Simulation summary

Calculations on the (101) surface of Ba3In2O6 [I4/mmm] with r²SCAN yield a specific surface energy of 0.8 J/m2.

Calculations on the (112) face of chalcopyrite CuAlTe2 with r²SCAN (remark: may be polar) yield a specific surface energy of 0.5 J/m2.

With r²SCAN, we obtain for the (116) surface of FeRh2Zn [I4/mmm] a specific surface energy of 2.2 J/m2.

Calculations on the (0001) surface of Th2BeGa2Si3 [P63/mmc] with r²SCAN yield a specific surface energy of 0.4 J/m2.